Calculated properties

In8P5As3 (space group Pm, monoclinic), +0.8% axial strain in the [100] direction; GFN1-xTB (tight binding); volume 27 Å^3/atom